Compound	System	Functional	Remark	Result
SiH2I2* → SiHI2* + H* on CoSi(100) (Co/Si-terminated) with 3.2 nm⁻² of preadsorbed N,N'-dimethylacetamidinate	1.56 nm² cell, Me-amd: N,N'-dimethylacetamidinate	r2SCAN+rVV10//rev-vdW-DF2	the same calculation in rev-vdW-DF2 missed its lab check on clean surfaces' barriers; it may split as it lands; the layer has a lower arrangement that the search missed; the barrier may be too low, as DFT didn't follow the whole path; the slab's lower magnetic state isn't used	transition-state energy relative to the adsorbed reactant 0.30 eV
clean C54-TiSi2(001) slab	Mo atom (in Cl2MoO; bonded to O and 2 Cl, and to 2 Si and 2 Ti of the surface) of reacted MoOCl4 (split into Cl2Mo (on Si and Ti), O (on Si and Ti) and 2 × Cl (on Ti)), adsorbate coverage of 0.64 per nm²	RPBE ΔSCF on r2SCAN+rVV10 geometries	its lab check passed, but had no case like this; the thin slab distorts; the surface is metastable, as it has a lower form; its calibration, in a metal, may not carry over; other products may be lower; less sure for a transition metal in a compound	Mo 3d5/2 BE (vs. E_F, one-point calibration to experiment) 227.62 eV
zinc-blende GeSi	Vac_Ge–H_i, ordered compound, not a random alloy, M_tot(q = -1) = 0 μB, M_tot(q = -2) = 1 μB	HSE06	the same atoms are lower as another defect; the spin is unsure; such values missed their lab check	E_rel (q = -1, from the q = -2 geometry) 0.19 eV; Huang–Rhys factor in charge state -1, starting from the geometry of charge state -2 14; accepting-mode phonon energy ħΩ for charge state -1, along the -1/-2 configuration coordinate 14 meV; E_rel (q = -2, from the q = -1 geometry) 0.14 eV; Huang–Rhys factor in charge state -2, starting from the geometry of charge state -1 13; accepting-mode phonon energy ħΩ for charge state -2, along the -1/-2 configuration coordinate 11 meV
S diffusion along the (10-13)[1-210] symmetric tilt grain boundary in hcp Ru	-	PBEsol	the same calculation in r2SCAN missed its lab check	[1-210] diffusion activation energy, migration plus any defect formation 2.19 eV; [30-3-2] diffusion activation energy, migration plus any defect formation 3.74 eV; minimum activation energy over directions, referenced to bulk diffusion -1.04 eV; activation energy in the easiest direction minus the bulk value, plus the segregation energy -2.40 eV
C_O in the TiN(001)/a-ZrO2/TiN(001) stack with 5.2 excess O per nm²	d = 1.0 Å from the electrode's outermost plane, interface 1, 1 Ti + 2 Zr coordination, 8.6×10¹³ cm^-2	LAK	one site in one model; the defect moves or rebonds away from this site; includes another atom's leaving its site; includes a wider rearrangement of the stack; another form of the defect shifts it differently; only its sign was checked against measurements	ΔΦ_e, positive for increasing effective work function -0.18 eV
amorphous InGaZnO_x (In/Ga/Zn molar ratio 2/1/3)	O atom (bonded to 1 In and 3 Zn; 2.82 Å from the defect) at interstitial H (charge -1; as H on metal; nearest metals Zn at 1.7 Å, In at 1.8 Å, Zn at 2.7 Å, Zn at 2.8 Å and Zn at 3.0 Å)	r2SCAN	not checked against measurements; a learned potential made the glass; usually not the lowest form at this charge; includes a lasting rearrangement of the glass; without the cell's charged background, about 0.2 eV higher per unit of positive charge; with the core hole its sign may differ	O 1s XPS binding energy shift (initial-state approximation) referenced to the mean of all O sites in the defect-free film -0.24 eV; O 1s binding energy shift in the initial-state approximation, relative to the same atom without the defect -0.07 eV
gaseous Cu(CO)3	name: tricarbonylcopper	binary-encounter-Bethe (BEB) theory on G0W0 levels//ωB97X-D3(BJ)	not checked against measurements	Maxwell-averaged electron ionisation rate coefficient ⟨σv⟩ at T_e = 2 eV 1e-15 m³/s; Maxwell-averaged electron ionisation rate coefficient ⟨σv⟩ at T_e = 3 eV 4.2e-15 m³/s; Maxwell-averaged electron ionisation rate coefficient ⟨σv⟩ at T_e = 5 eV 1.8e-14 m³/s; Maxwell-averaged electron ionisation rate coefficient ⟨σv⟩ at T_e = 10 eV 8.1e-14 m³/s
a-InGaO (In:Ga = 2:1)	In atom (neighbours O at 2.11, 2.11, 2.15, 2.21 and 2.55 Å; H at 1.79 Å; nearest metal Ga at 3.10 Å; 1.79 Å from the defect) at interstitial H (charge -1; as H on metal; nearest metals In at 1.8 Å, In at 1.8 Å, Ga at 3.0 Å, Ga at 3.1 Å and In at 3.3 Å)	LAK ΔSCF on r2SCAN geometries	not checked against measurements; a learned potential made the glass; usually not the lowest form at this charge; without the cell's charged background, about 0.2 eV higher per unit of positive charge	In 3d binding energy relative to the average for indium in the defect-free film -0.27 eV